## tetragonal lead tin telluride PbSnTe2 (P4/mmm, tetragonal)
hybrid DFT (HSE06) results
remark: without spin-orbit coupling
calculated electronic band gap: 0.28 eV

## wolframite-type MnMoO4 (P2/c)
hybrid DFT (HSE06) results
calculated electronic band gap: 2.81 eV

## tetragonal intermetallic FeIr8 (I4/mmm, tetragonal)
DFT (r2SCAN) results
K_0: 344 GPa

## monoclinic intermetallic Fe8Co2Ga (C2/m, monoclinic)
DFT (r2SCAN) results
net magnetization: 2.27 μB/atom